Y₄P₃Se (001) surface (I4/mmm)
functional: r²SCAN
remark: on the YP side of (001), next to P and Y
barrier to splitting adsorbed H2 in r2SCAN: 1.65 eV
barrier to splitting gaseous H2 in r2SCAN: 1.487 eV
energy of H2's fragments side by side in r2SCAN: 1.41 eV
transition-state energy for splitting H2 in r2SCAN: 1.49 eV

Gd₇YGa₈O₂₄ (Cm)
functional: r²SCAN
remark: the magnetic order is undecided
net magnetic moment: 0.2 μB per atom